Simulation summary

formula, space group, system, theory, remark, surface energy γ [J/m^2]
IrRhCoAl₃ intermetallic, P4mm, "(110) surface plane, 4.2-Å-thick slab", PBEsol+SOC, doubtful: it includes the strain energy of another functional's geometry, 2.38
Ti2CoCu, Fm-3m, "(110) surface, 8.4 Å film", vdW-DF3-opt2, doubtful: it includes the strain energy of another functional's geometry, 1.89
Ni2AgCuIn2, P3m1, "(11-20) surface, 8.7 Å film", DFT (r2SCAN), -, 0.99
HfGeSi₂O₈ (010) surface, Cmm2, 9.5-Å-thick slab, DFT (PBEsol), -, 1.17
Mg5Ni, P4/mmm, "(110) surface, 8.8 Å film", hybrid DFT (HSE06), doubtful: it includes the strain energy of another functional's geometry, 0.88
LaNiCuGa intermetallic, R3m, "(112̄0) surface plane, 10.5-Å-thick slab", HSE12s, doubtful: it includes the strain energy of another functional's geometry, 1.24
Be6NiZn, R-3m, "(11-20) surface, 9.2 Å film", hybrid DFT (HSE06), doubtful: it includes the strain energy of another functional's geometry, 1.80
TaPt5, Cmmm, "(010) surface, 5.9 Å film", DFT (r2SCAN), -, 1.71